First-principles data

crystal & symmetry & system & theory & remark & result \\
\hline
bond-breaking step CH$_{3}$OH* → CH$_{3}$O* + hydrogen adatom on ruthenium (0001) with a preadsorbed CH$_{2}$CHCH$_{2}$ density of 2.9 nm⁻² & - & A = 1.02 nm² & optB88-vdW//rev-vdW-DF2 & the same calculation in rev-vdW-DF2 missed its lab check on clean surfaces' barriers & activation energy from the adsorbed reactant 0.61 eV; reverse activation energy relative to the separately adsorbed products 1.23 eV \\
bare, distorted (100) surface of cubic TaN & - & Cl atom (bonded to Mo, and to Ta of the surface; Cl-Mo 2.56 Å, Cl-surface Ta 2.46 Å; one of 2 alike) of intact adsorbed MoOCl4, adsorbed at an areal density of 0.65/nm² & RPBE ΔSCF on r2SCAN+rVV10 geometries & not checked against measurements; the thin slab distorts; the surface is metastable, as it has a lower form; partly dissociated, with a bond stretched by over 18%; the slab is probably too thin, so it may be 0.4 eV off; at best metastable, as a reacted form is lower & Cl 2p3/2 BE shift (after adding the work function of the surface without adsorbates, reference: Cl attached to Mo in MoOCl$_{4}$ vapor) -3.57 eV \\
amorphous phase of In-Ga-Zn-O with 2:3:1 cation stoichiometry & - & O atom (bonded to 1 In and 2 Ga; 2.73 Å from the defect) at interstitial H (charge +1; as a hydroxyl; nearest metals Ga at 2.5 Å, In at 2.6 Å, Ga at 2.7 Å, In at 2.9 Å and Ga at 2.9 Å) & r2SCAN meta-GGA & such values missed their lab check; a learned potential made the glass & ¹⁷O quadrupole coupling constant (C_Q) 5.49 MHz; electric field gradient asymmetry parameter 0.59 \\
aluminium nitride & - & scandium–vacancy complex (Sc$_{Al}$–Vac$_{Al}$), charge -2, spin 1/2, about C1 symmetry, nucleus: Al with 4 N at 1.87 to 1.90 Å, 1.87 Å from the atom with the most spin, the higher in isotropic coupling's size of 2 such & r2SCAN on HSE06 geometries & - & ²⁷Al quadrupolar coupling constant 3.70 MHz; Voronoi spin population of the atom -0.001 electrons \\
In-Ga-O in the amorphous phase (In:Ga at. ratio 1:1) & - & O atom (neighbours Ga at 1.85 Å (which has 4 O), Ga at 1.88 Å (5 O), In at 2.21 Å (5 O); 3.9 Å from the defect) at an O vacancy (charge +2; the missing O was bonded to 2 In and 1 Ga; nearest metals In at 2.1 Å, In at 2.7 Å, Ga at 3.0 Å, Ga at 3.0 Å and Ga at 3.2 Å), 1 eV broadening applied, energy calibrant: measured ZnO peak & r2SCAN with half a core hole & not checked against measurements; a learned potential made the glass; includes a lasting rearrangement of the glass & cross section at the 1st of 2 maxima in the O K-edge NEXAFS spectrum 1.12 Mb; oxygen K-edge photoabsorption cross section at peak 2 of 2 1.23 Mb \\
elemental silicon & - & magnesium in an interstitial position, charge +1, spin 1/2, about Td symmetry, nucleus: Si with 4 Si at 2.35 to 2.36 Å, 9.74 Å from the atom with the most spin, mean of 12 alike & PBEsol on HSE06 geometries & probably depends on the cell's size; sensitive to the k-mesh & Voronoi spin population of the atom 0.005 electrons \\
Ga-Zn-O in the amorphous phase (Ga:Zn at. ratio 1:1) & - & O atom (neighbours Ga at 1.83 Å (which has 5 O), Zn at 1.96 Å (4 O), Zn at 1.98 Å (4 O)), non-defective cell, melt-quench realization 3, spectrum broadened by 1 eV, photon energies calibrated using the experimental ZnO peak & LAK with a full core hole on r2SCAN geometries & not checked against measurements; a learned potential made the glass & cross section at the 1st of 4 maxima in the O K-edge NEXAFS spectrum 0.81 Mb; oxygen K-edge photoabsorption cross section at peak 2 of 4 0.84 Mb; σ$_{abs}$ at the 3rd of 4 O K-edge peaks 1.04 Mb; O K-edge NEXAFS peak height (absolute cross section, 4th of 4 peaks) 0.35 Mb \\
amorphous In-Ga-Zn oxide (In:Ga:Zn = 3:2:1) & - & O atom (bonded to 3 In; to 4 In without the defect; 2.34 Å from the defect) at an O vacancy holding one H (charge -1; as H on metal; the missing O was bonded to 2 In, 1 Ga and 1 Zn; nearest metals Zn at 1.8 Å, Ga at 2.0 Å, In at 2.2 Å, In at 2.6 Å and In at 3.3 Å) & r2SCAN meta-GGA & such values missed their lab check; a learned potential made the glass; it may ionize in a larger cell; metals trap two of the electrons, and in HSE06 such forms are almost never as stable as charge +1; includes a lasting rearrangement of the glass & ¹⁷O quadrupole coupling constant (C_Q) 4.78 MHz; electric field gradient asymmetry parameter 0.41 \\
a free-standing (110) film of 6 cation layers cut from rutile (P42/mnm) TiO2 & - & 2×1 cell, bare, doped with 1 Zn for Ti and 1 O vacancy per 38 Å² cell, dopants in the second cation layer & r2SCAN on r2SCAN+rVV10 geometries & the same calculation in r2SCAN+rVV10 missed its lab check & segregation energy from the film center, negative if favorable 0.278 eV per Zn \\
zinc-blende GaAs & F-43m & As on Ga's site next to interstitial H, charge 0, spin 1/2, about C3v symmetry, nucleus: Ga with 4 As at 2.45 Å, 6.08 Å from the atom with the most spin, mean of 3 alike & PBEsol on HSE06 geometries & this charge is never the stable one & Voronoi spin population of the atom 0.004 electrons \\
(111) face of TiN with NH filling all positions of the missing next nitrogen layer & - & C atom (bonded to 3 F and C; C-F 1.35 to 1.36 Å, C-C 1.49 Å) of intact adsorbed hexafluoroacetylacetone (enol), adsorbed at an areal density of 1.08/nm² & r2SCAN on r2SCAN+rVV10 geometries & an idealized termination; a bond of the surface opens & ground-state QTAIM charge of C 1.72 e; atoms-in-molecules (AIM) charge on C with the core vacancy present and its charge counted 0.72 e; extra electrons in the adsorbate's Bader volumes with the core hole relative to the ground state (overestimate of charge transfer) 0.55 \\
zinc monoselenide & - & lead dopant on a zinc site & G0W0 from r2SCAN + r2SCAN relaxation energies & spin-orbit coupling matters here, and is left out; the host's gap may be too narrow; not converged with the cell's size; not checked against measurements & ε(+2/+1) − E$_{v}$ 0.55 eV; ε(+1/0) − E$_{v}$ 1.12 eV \\